Computed values

| Compound | Method | Remark | Result |
|---|---|---|---|
| film of crystalline HfNbN2 on a-Al2O3, with 7 interfacial O atoms per nm² | r²SCAN | a learned potential made the glass | Φm of the separated electrode 5.276 eV |
| film of largely disordered Tl3Ta on a-HfSiO4 | r²SCAN | a learned potential made the glass | Φm of the separated electrode 3.634 eV; ideal work of separation with unrelaxed surfaces 0.626 J/m² |
| film of Y3Hf on a-Al2O3 | r²SCAN | a learned potential made the glass | Φm of the separated electrode 2.985 eV |
| film of Ag3Mo on a-HfO2 | r²SCAN | a learned potential made the glass | Φm of the separated electrode 4.156 eV; ideal work of separation with unrelaxed surfaces 0.735 J/m² |
| film of largely disordered Zr3Ir on a-HfO2, with 7 interfacial O atoms per nm² | r²SCAN | a learned potential made the glass | Φm of the separated electrode 3.860 eV |
| film of crystalline NbC on a-ZrO2, with 7 interfacial O atoms per nm² | r²SCAN | a learned potential made the glass | Φm of the separated electrode 5.526 eV |
| Ru3Ta on amorphous Al2O3 | r²SCAN | a learned potential made the glass | Φm of the separated electrode 4.381 eV; ideal work of separation with unrelaxed surfaces 1.889 J/m² |
| Re on amorphous Al2O3 | r²SCAN | a learned potential made the glass | Φm of the separated electrode 4.484 eV; ideal work of separation with unrelaxed surfaces 2.313 J/m² |